| compound | symmetry | case | theory | remark | result |
|---|---|---|---|---|---|
| MgTi2Rh3 | P4/mmm | neutral Ti-on-Rh antisite (next to 4 Mg, 6 Rh and 4 Ti), 24-atom cell | DFT-PBEsol | - | DOS near E_F (about ±0.4 eV) 0.803 states/eV per atom |
| Hf3VN4 | Pm-3m | - | r2SCAN+D3(BJ) | not the ground state | DOS near E_F (about ±0.4 eV) 0.240 states/eV per atom; spin polarization around the Fermi energy 12.09 %; largest single-site spin moment (m_max) 1.915 Bohr magnetons |
| ScNi8Au3 | R3m | - | HISS | - | DOS near E_F (about ±0.4 eV) 0.463 states/eV per atom |
| YbPd3Pt2 | Cmmm | - | DFT (r2SCAN) | doubtful: two programs disagree under PBEsol | DOS near E_F (about ±0.4 eV) 0.711 states/eV per atom |
| Zr3Pd4P4 | Immm | neutral P vacancy (8-fold site), 33-atom cell | DFT-PBEsol | - | DOS near E_F (about ±0.4 eV) 0.435 states/eV per atom |
| PdAu9Ag2 | P4/mmm | neutral Au-site vacancy (VAu) (site 3 of 4), 24-atom supercell | WC | - | DOS near E_F (about ±0.4 eV) 0.306 states/eV per atom |
| CaLa3Te4 | Cmmm | - | DFT (r2SCAN) | - | DOS near E_F (about ±0.4 eV) 0.602 states/eV per atom |
| A15 triniobium aluminide | - | Al-site Li (LiAl), x_Li = 25% | LAK | - | DOS near E_F (about ±0.4 eV) 1.203 states/eV per atom |
| HfZrNiSi3 | Pm | - | DFT (r2SCAN) | - | DOS near E_F (about ±0.4 eV) 0.623 states/eV per atom |
| ScPt5As | P4/mmm | - | LDA (VWN) | doubtful: the average over energy may be far from the value at the Fermi level itself, and can even change the other way | DOS near E_F (about ±0.4 eV) 0.263 states/eV per atom |
| B2 RhIn | - | Rh-site Ni (NiRh), x_Ni = 12.5% | mTASK | - | DOS near E_F (about ±0.4 eV) 0.475 states/eV per atom |
| Pd12CuIn3 | P4/mmm | In-site Sn (SnIn) (site 1 of 2), 1 of 6 replaced | DFT (LDA) | - | DOS near E_F (about ±0.4 eV) 0.789 states/eV per atom |